{"formula": "HfZrGe2O8", "sg": "P422", "case": "neutral O vacancy, 24-atom cell, from the pure elements", "xc": "DFT (PBEsol)", "ΔEf [eV]": 4.2}
{"formula": "Si3GeSn2", "sg": "No. 44", "xc": "DFT (PBE)", "remark": "doubtful: it includes the strain energy of another functional's geometry", "enthalpy of formation [eV per atom]": 0.1}
{"formula": "InAl2N3", "sg": "No. 36", "xc": "HSE06+D3(BJ)", "theoretical VBM–CBM gap [eV]": 3.4}
{"formula": "W3S5Te", "sg": "No. 8", "case": "two-dimensional structure, thickness 1 layer", "xc": "PBE+D3(BJ)", "mean nearest-neighbour distance [Å]": 2.444, "thickness between the outermost atoms [Å]": 3.542, "unit-cell parameter a [Å]": 5.548}
{"formula": "FeCo2Pt", "sg": "C2/m", "xc": "DFT (PBEsol)", "DOS near EF (about ±0.4 eV) [states/eV per atom]": 1.052, "degree of spin polarisation around EF [%]": -46.52, "maximum local spin moment [Bohr magnetons]": 2.513}
{"formula": "Sn2AuSb2", "sg": "No. 2", "xc": "DFT (PBEsol)", "DOS near EF (about ±0.4 eV) [states/eV per atom]": 0.424}
{"formula": "CoRhFe2 (110) surface", "sg": "No. 123", "case": "d_slab = 4.1 Å", "xc": "DFT (PBEsol)", "net magnetization [μB per atom]": 2.2}
{"formula": "Hf2In2O7 (010) surface", "sg": "No. 12", "case": "d_slab = 4.5 Å", "xc": "DFT (PBE)", "remark": "doubtful: it includes the strain energy of another functional's geometry", "surface energy [J/m2]": 0.9}